HSE06 run on monoclinic V2CoSrNa2O8 [P21/c] finished: calculated bandgap = 3.78 eV
r2SCAN run on tetragonal Ga2HfGe [I4/mmm] finished: reflectivity at 450 nm = 65 %, reflectivity at 550 nm = 64 %, reflectivity at 633 nm = 63 %, reflectivity at 650 nm = 63 %
r2SCAN run on tetragonal PdNiMg2 [P4/mmm] finished: DOS at the Fermi level = 0.34 per eV per atom
r2SCAN run on monoclinic K2SbB3O8 [P21/c], 121Sb Mössbauer spectrum finished: isomer shift at Sb nuclei (InSb standard) = 8.55 mm/s, signed quadrupole coupling constant (QCC) of Sb = 5.97 mm/s, principal component of the electric field gradient at the antimony site = -13.6 ×10²¹ V/m², electric field gradient asymmetry η at the antimony nucleus = 0.21
r2SCAN run on monoclinic Pd8CrMg2 [C2/m] finished: max. atomic-sphere spin moment ms = 3.40 μ_B
r2SCAN run on Rh5Zn2SiB2 [P4/mbm] finished: resistivity–mean free path product along the worst axis = 37.7 ×10⁻¹⁶ Ω m²
r2SCAN run on monoclinic PrAl3B4O12 finished: n(Pr 5d) per atom summed over filled states = 1.1, Pr 5d-band center vs. VBM (occupied states) = -3.01 eV, n(Al 3p) per atom summed over filled states = 0.7, Al 3p-band center vs. VBM (occupied states) = -4.63 eV, n(B 2p) per atom summed over filled states = 1.0, B 2p-band center vs. VBM (occupied states) = -4.76 eV
r2SCAN+U+rVV10 run on rhombohedral CrMn3O8 [R-3m] finished: mean Bader basin volume V_Bader of Mn = 6.8 Å3, mean Bader basin volume V_Bader of Cr = 6.8 Å3, mean Bader basin volume V_Bader of O = 12.3 Å3